Within BEEF-vdW, the point defect C(i) (q = 0) in Cu6ZnAl (P-6m2) (24-atom supercell) is found to have a density of states within about 0.4 eV of the Fermi energy of 0.277 states/eV per atom.

The point defect Hg(i) (q = 0) in CdHg6Te7 (R3m) (42-atom supercell) was studied in vdW-DF2, where its maximum local spin moment equals 0.010 μ_B.

Within SevenNet-0 (machine-learned potential), Nb6MoCr (I4/mmm) is found to have an elastic stiffness coefficient c44 of 4.29 GPa, a ν (Hill average) of 0.474, a polycrystalline longitudinal elastic wave velocity vl of 4.970 km/s, a transverse wave speed cT in a polycrystalline solid of 1.103 km/s and an elastic-constant Debye temperature TD of 145.1 K.

Within DFT (r2SCAN), Au2GeBi2 (P-1) (remark: without LO-TO splitting) is found to have a highest Γ-point phonon frequency of 174 cm⁻¹.

The point defect N(C) (q = 0) in a sheet of CoC4N2H4Cl2 (vs. pure elements, 26 atoms/cell) was studied in hybrid DFT (HSE06) (remark: doubtful), where its defect formation enthalpy ΔHf equals 1.11 eV.

Within r2SCAN+D3(BJ)-ATM, the point defect In(Ga) (q = 0) (site 3 of 3) in ordered In0.375Ga0.375Al0.25N (Pm) (32-atom supercell) is found to have a theoretical maximum gap around the Fermi energy of 1.442 eV and a theoretical ε(lowest unoccupied) − ε(highest occupied) of 1.442 eV.

Within optB88-vdW, the point defect v(W) (q = 0) (site 2 of 2) in Nb3W4 (R3) (35-atom supercell) is found to have a density of states within about 0.4 eV of the Fermi energy of 0.700 states/eV per atom.

the (11-20) Sc4InSnC2 surface (P-6m2) (6.6 Å thick film) was studied in DFT (PBEsol) (remark: doubtful), where its density of states within about 0.2 eV of the Fermi energy equals 0.396 states/eV per atom.

Within DFT (r2SCAN), a neutral Ti vacancy (site 2 of 4) in Ti9ZnIn2 (P4/mmm) (24-atom cell) is found to have a density of states within about 0.4 eV of the Fermi energy of 1.226 states/eV per atom.

Ir2Ni5Pt7Ag2 (I-42m) was studied in DFT (PBEsol), where its D_calc equals 17.07 g/cm3, its mean nearest-neighbor separation equals 2.627 Å, its cell parameter a equals 5.389 Å, its lattice constant c equals 15.13 Å, its average nearest-neighbor distance around Ni (CN = 12) equals 2.678 Å and its average nearest-neighbor distance around Pt (CN = 12) equals 2.697 Å.

The (11-20) surface of YZr3C2S2 (P3m1) (8.6 Å film) was studied in DFT (PBEsol), where its surface energy σ equals 2.17 J/m2.

A neutral Ni vacancy (next to 4 Co, 4 Ni and 4 Pt) in FeCo2PtNi4 (P4mm) (32-atom cell, from the pure elements) was studied in DFT (r2SCAN), where its defect formation enthalpy ΔHf equals 1.28 eV.

Within r2SCAN+D3(BJ), the point defect Sn(Te) (q = 0) in In2SnTe (I-42d) (vs. pure elements, 32 atoms/cell) (remark: doubtful) is found to have a defect formation enthalpy ΔHf of 1.36 eV.

Within DFT (r2SCAN), the point defect Zr(Y) (site 2 of 2) in Y3Zn2Ga4 (C2/m) (1/9 substitution) is found to have a cell parameter a of 10.50 Å, a cell parameter along the b axis of 4.313 Å, a lattice constant c of 8.312 Å, an avg. dopant–NN distance (12 neighbors) of 3.011 Å and an atomic volume change ΔΩ/Ω0 of -2.122 %.

Nb2TiSe6 (C2/m) was studied in rVV10 (remark: without LO-TO splitting), where its highest Γ-point phonon frequency equals 285 cm⁻¹.

Within PET-OMat-S (machine-learned potential), the (110) Ta2MnFe surface (Fm-3m) (6.4 Å thick film) is found to have a surface energy σ of 2.53 J/m2.

A neutral Zn vacancy in CaZnSn (F-43m) (24-atom cell, from the pure elements) was studied in DFT (r2SCAN), where its defect formation enthalpy ΔHf equals 0.49 eV.

Within hybrid DFT (HSE06), the (11-20) ordered Sn0.25Ge0.75S0.5Se0.5 surface (R3m) (3.9 Å thick film) is found to have an EA of 3.64 eV.

The point defect Y(In) (q = 0) in Y3RhPd2In2Sn (Cm) (vs. pure elements, 27 atoms/cell) was studied in hybrid DFT (HSE06) (remark: doubtful: it includes the strain energy of another functional's geometry), where its defect formation enthalpy ΔHf equals 0.51 eV.

Within PBEsol+D3, CsAuTeSe2 (C2/c) (remark: doubtful: it includes the strain energy of another functional's geometry) is found to have a formation energy of -0.38 eV atom⁻¹.

NbW3Se7Te (P3m1) was studied in DFT (LDA), where its density of states within about 0.4 eV of the Fermi energy equals 0.267 states/eV per atom.

the (001) Ta4NbC4 surface (I4/m) (4.4 Å thick film) was studied in HISS+SOC, where its electron work function equals 3.43 eV.

the (100) Ta6CrRu surface (I4/mmm) (6.7 Å thick film) was studied in DFT (PBEsol), where its density of states within about 0.2 eV of the Fermi energy equals 1.187 states/eV per atom.

The point defect v(Ti) (q = 0) in TiGeO4 (Pmc21) (24-atom supercell) was studied in DFT (r2SCAN), where its mean outward relaxation of the nearest neighbours around the defect equals -0.122 Å and its maximum host-atom displacement equals 1.424 Å.